DFT results

DFT-PBEsol gives Ca3NbO4 (Pm-3m) a bulk modulus of 149 GPa.